| compound | space group | method | remark | result |
|---|---|---|---|---|
| Sc4Co3Zn | P4/mmm | r2SCAN | metallic, and in good metals electrons carry most of the heat | Pugh ratio (K/G) 1.53; speed of sound (longitudinal) 5.67 km/s; sound velocity v_T (shear mode) 3.35 km/s; average speed of sound 3.72 km/s; Θ_D 436 K; κ_min 1.1 W/m·K |
| Sr5Pt2Sn | I4/mcm | r2SCAN | - | strontium 4d density of states at the Fermi energy per eV per strontium atom 0.47; platinum 5d density of states at the Fermi energy per eV per platinum atom 0.12; tin 5s density of states at the Fermi energy per eV per tin atom 0.027; tin 5p density of states at the Fermi energy per eV per tin atom 0.49 |
| ScCuAu4Zn2 | R-3m | r2SCAN | - | R at λ = 450 nm 54 %; R at λ = 550 nm 57 %; R at λ = 633 nm 66 %; R at λ = 650 nm 68 % |
| LiLaMg2Ge2 | P-3m1 | r2SCAN | - | optical dielectric constant (real part, 633 nm) 12; imaginary permittivity ε″ at 633 nm 18 |
| AgPaVS4 | Imma | r2SCAN | - | absolute value of the spin moment μ_S at the V site (SOC included) 2.16 Bohr magnetons |
| Ti4C3 | R-3m | r2SCAN | - | atomic volume 12 Å^3/atom |
| LaZnGa6 | P4/mmm | r2SCAN | - | R at λ = 450 nm 65 %; R at λ = 550 nm 60 %; R at λ = 633 nm 60 %; R at λ = 650 nm 61 % |
| Sr3Pd4Al2 | C2/m | r2SCAN | - | resistivity × MFP, worst axis 41.0 ×10⁻¹⁶ Ω m² |
| MnPt5Se | P4/mmm | r2SCAN | - | formation energy per atom -0.3 eV atom⁻¹ |
| Sr2Cu2FeAlO7 | Ima2 | r²SCAN+U | - | absolute value of the nuclear quadrupole coupling constant of aluminum 9.69 MHz; highest nuclear quadrupole resonance frequency of aluminum 2.90 MHz |
| LuPt2Be | Cmcm | r2SCAN | - | N(E_F) with SOC 0.29 per eV per atom; spin-orbit-corrected cohesive energy E_coh 5.65 eV atom⁻¹ |
| Ta3C2 | R-3c | r2SCAN | - | formation energy per atom -0.7 eV atom⁻¹ |